Computed values

Crystal  Space group  System  Functional  Remark  Result
beta-silicon nitride  P63/m  interstitial H atom, charge -1, no free-carrier scattering, 1e20 defects/cm³  r2SCAN + T-matrix and Boltzmann transport  this method missed its lab check on dopants that give free carriers; the defect's scattering is probably a little low; this method makes the pure crystal's conductivity far too high  avg. phonon-defect relaxation rate 1/τ_def (f = 2 THz) 0.31 ns⁻¹; avg. phonon-defect relaxation rate 1/τ_def (f = 3 THz) 3.0 ns⁻¹; avg. phonon-defect relaxation rate 1/τ_def (f = 4 THz) 4.6 ns⁻¹; avg. phonon-defect relaxation rate 1/τ_def (f = 6 THz) 34 ns⁻¹; avg. phonon-defect relaxation rate 1/τ_def (f = 8 THz) 64 ns⁻¹; avg. phonon-defect relaxation rate 1/τ_def (f = 12 THz) 79 ns⁻¹
N on O's site in amorphous InGaZnO4  -  at an O site originally bonded to Ga at 1.86 Å, Zn at 1.97 Å, In at 2.21 Å  r²SCAN  a learned potential made the glass; not checked against measurements, and a related check on crystals missed; the RPA puts such levels lower in energy; one site in one model  charge-state transition level (1-/1+) under the CBM 0.54 eV
gaseous IrFCl2⁻  -  doublet, anion of: dichlorofluoroiridium  ωB97X-D3(BJ)  -  Ir–F separation 1.942 Å; shortest Ir–Cl bond length (central atom to ligand) 2.246 Å; longest Ir–Cl distance from the central atom to a ligand 2.271 Å; chlorine–iridium–chlorine angle 97 °; Cl-Ir-F bond angle (min.) 92 °; widest Cl–Ir–F angle 170 °
reaction RhCp(CO)2(g) → Rh(s) + 19/4 C(s) + CO2(g) + 5/4 CH4(g)  -  -  optB88-vdW//rev-vdW-DF2  this method missed its lab check, putting depositions too far uphill  reaction energy (electronic) -3.52 eV; ΔrG at 200 °C, pi = 1 bar for every gas -3.95 eV; ΔrG at 300 °C, pi = 1 bar for every gas -4.04 eV; ΔrG at 400 °C, pi = 1 bar for every gas -4.11 eV
cyclo[CH2CH2CH2CH2CH2] ring on the Ru/Si termination of CsCl-type RuSi(110)  -  -  detailed balance with unit sticking on rev-vdW-DF2  this method missed its lab check on binding energies  common logarithm of the desorption rate coefficient k_des in s⁻¹ at 200 °C 10.6; common logarithm of the desorption rate coefficient k_des in s⁻¹ at 300 °C 11.5; common logarithm of the desorption rate coefficient k_des in s⁻¹ at 400 °C 12.2
freestanding (101)-oriented tetragonal ZrO2 (P42/nmc) thin film with a thickness of 10 cation layers  -  indexed on a 3.6 × 3.6 × 5.2 Å cell, bare  r2SCAN+rVV10  not checked against measurements  average nearest-neighbour bond length in cation plane 1 counted inwards from the surface (mean of upper and lower faces) 2.160 Å; average nearest-neighbour bond length in cation plane 2 counted inwards from the surface (mean of upper and lower faces) 2.162 Å; average nearest-neighbour bond length in cation plane 3 counted inwards from the surface (mean of upper and lower faces) 2.160 Å; average nearest-neighbour bond length in cation plane 4 counted inwards from the surface (mean of upper and lower faces) 2.158 Å; average nearest-neighbour bond length in cation plane 5 counted inwards from the surface (mean of upper and lower faces) 2.157 Å
SiF2 adsorbed on W(110)  -  -  rev-vdW-DF2  -  ZPE change on adsorption 0.04 eV; net adsorbate charge (Bader partitioning of the electron density) -0.43 e; ΔΦ upon adsorption (1 adsorbate per 1.14 nm²) 0.41 eV; highest unscaled harmonic adsorbate frequency ω_max 842 1/cm
bare Cu(111)  -  reaction HfCp(OMe)3 → Hf(OMe)3* + C5H5* (HfCp(OMe)3 = (cyclopentadienyl)trimethoxohafnium), 0.88 nm² cell  rev-vdW-DF2//r2SCAN+rVV10  not checked against measurements  adsorbed-product state energy with respect to the isolated reactants -1.14 eV